First-principles data

formula  symmetry  theory  volume [Å³/atom]
Li$_2$TlAsS$_4$  I-42m  r2SCAN meta-GGA  22.7